Co4NiCu5 (Cm) / PET-OMat-S (machine-learned potential) / VRH shear modulus G 60.71 GPa / Young's modulus (Voigt–Reuss–Hill average) 162.5 GPa / isotropic Poisson ratio (VRH) 0.338 / polycrystalline P-wave velocity 5.263 km/s / speed of sound (shear waves, polycrystal) 2.603 km/s / Debye temperature from elastic constants 387.1 K